{"compound": "TaMoSi2C4", "space_group": "P3m1", "method": "r²SCAN", "unit-cell parameter a [angstrom]": 3.148, "c-axis lattice parameter [angstrom]": 11.03}